Computed values

1. O vacancy with 2 N in place of 2 O beside it near the interface of amorphous HfO2 on monolayer WS2, at a depth of 1.1 Å in amorphous HfO2 from interface 1: HISS (remark: one site in one model; a metastable level in HSE06; includes a wider rearrangement of the stack; the same calculation in HSE06 missed its lab check) transition level above valence band of monolayer WS2 (+1/0) 0.69 eV